Calculated properties

We ran r2SCAN+rVV10 on C$_{14}$H$_{12}$Ag$_2$N$_8$S$_2$ (space group No. 41) and found that its hydrostatic pressure coefficient of the energy gap is -22.5 meV/GPa, its theoretical V(dE_g/dV) is 0.26 eV, its theoretical slope of the minimum direct gap vs. ln(V/V$_0$) is 0.23 eV and its B is 11.6 GPa.

When BaSm2O4 (space group Pnma) is calculated with r2SCAN meta-GGA (remark: 4f levels left out), the hydrostatic pressure coefficient of the energy gap is -0.2 meV/GPa, the theoretical V(dE_g/dV) is 0.02 eV, the theoretical slope of the minimum direct gap vs. ln(V/V$_0$) is 0.02 eV and the B is 110 GPa.

We ran r2SCAN+rVV10 on C$_4$H$_6$DyFO$_6$ (space group No. 12) (remark: 4f levels left out) and found that its hydrostatic pressure coefficient of the energy gap is -97.0 meV/GPa, its theoretical V(dE_g/dV) is 2.72 eV, its theoretical slope of the minimum direct gap vs. ln(V/V$_0$) is 1.18 eV and its B is 28.0 GPa.

We ran r2SCAN+U on Ca2ZrMoO6 (space group P21/c) and found that its hydrostatic pressure coefficient of the energy gap is -4.0 meV/GPa, its theoretical V(dE_g/dV) is 0.69 eV, its theoretical slope of the minimum direct gap vs. ln(V/V$_0$) is 0.41 eV, its d ln M/d ln V is 0.19 and its B is 170 GPa.

We ran r2SCAN+U on SrCrSn2F8 (space group Pmmm) and found that its hydrostatic pressure coefficient of the energy gap is -27.0 meV/GPa, its theoretical V(dE_g/dV) is 1.70 eV, its theoretical slope of the minimum direct gap vs. ln(V/V$_0$) is 1.60 eV, its d ln M/d ln V is 0.06 and its B is 62.9 GPa.

When Bi$_2$Te$_2$S (space group No. 160) is calculated with r2SCAN+rVV10, the hydrostatic pressure coefficient of the energy gap is -76.8 meV/GPa, the theoretical V(dE_g/dV) is 2.35 eV, the theoretical slope of the minimum direct gap vs. ln(V/V$_0$) is 4.11 eV and the B is 30.6 GPa.

When podlesnoite (BaCa$_2$(CO$_3$)$_2$F$_2$) is calculated with r2SCAN meta-GGA, the hydrostatic pressure coefficient of the energy gap is -9.3 meV/GPa, the theoretical V(dE_g/dV) is 0.59 eV, the theoretical slope of the minimum direct gap vs. ln(V/V$_0$) is 0.31 eV and the B is 63.8 GPa.

When Y$_4$OsBr$_4$ (space group No. 15) is calculated with r2SCAN+rVV10, the hydrostatic pressure coefficient of the energy gap is -21.9 meV/GPa, the theoretical V(dE_g/dV) is 0.90 eV and the B is 41.0 GPa.

We ran r2SCAN meta-GGA on potassium pentafluoroaluminate (K$_2$AlF$_5$) (space group No. 123) and found that its hydrostatic pressure coefficient of the energy gap is 134 meV/GPa, its theoretical V(dE_g/dV) is -3.82 eV, its theoretical slope of the minimum direct gap vs. ln(V/V$_0$) is -3.85 eV and its B is 28.5 GPa.

We ran r2SCAN+rVV10 on CuIn$_3$Se$_5$ (space group No. 1) and found that its hydrostatic pressure coefficient of the energy gap is 24.2 meV/GPa, its theoretical V(dE_g/dV) is -0.92 eV, its theoretical slope of the minimum direct gap vs. ln(V/V$_0$) is -0.92 eV and its B is 38.0 GPa.

We ran r2SCAN meta-GGA on BaTiNb$_2$O$_8$ (space group No. 12) and found that its hydrostatic pressure coefficient of the energy gap is 17.6 meV/GPa, its theoretical V(dE_g/dV) is -0.59 eV, its theoretical slope of the minimum direct gap vs. ln(V/V$_0$) is -2.48 eV and its B is 33.7 GPa.

We ran r2SCAN+rVV10 on ZrSnSeS$_3$ (space group No. 31) and found that its hydrostatic pressure coefficient of the energy gap is -103 meV/GPa, its theoretical V(dE_g/dV) is 2.66 eV, its theoretical slope of the minimum direct gap vs. ln(V/V$_0$) is 3.12 eV and its B is 25.9 GPa.